We ran vdW-DF3-opt2 on tetragonal AgGaS₂ and found that its enthalpy of formation is -0.53 eV/atom. When it is measured, the formation enthalpy is -302.8 kJ/mol, or -0.7846 eV/atom (298 K, EMF).